Calculated properties

Crystal; Space group; Theory; Work of adhesion to MgO(001) by r2SCAN+rVV10 [J/m²]
Li2CaZn4; I4/mmm; r2SCAN+rVV10; 0.69